We ran rSCAN on CaGaIn5 [P4/mmm] and found that its mean density of states in a window of roughly ±0.2 eV centred on E_F is 0.374 states/eV per atom.